| compound | symmetry | theory | result |
|---|---|---|---|
| MgHgSe2 | Pmn21 | r2SCAN+rVV10 | average Bader volume per Mg atom 6.8 Å^3; average Bader volume per Hg atom 27.0 Å^3; average Bader volume per Se atom 38.0 Å^3 |
| BaGaIn4 | Cmcm | DFT (r2SCAN) | average Bader volume per Ba atom 28.2 Å^3; average Bader volume per In atom 29.1 Å^3; average Bader volume per Ga atom 23.1 Å^3 |
| Na4Ag | I41/a | DFT (r2SCAN) | average Bader volume per Na atom 17.3 Å^3; average Bader volume per Ag atom 73.5 Å^3 |
| As2Ba4BrCl | P2/m | r2SCAN+rVV10 | average Bader volume per Ba atom 30.3 Å^3; average Bader volume per As atom 46.9 Å^3; average Bader volume per Br atom 42.8 Å^3; average Bader volume per Cl atom 38.5 Å^3 |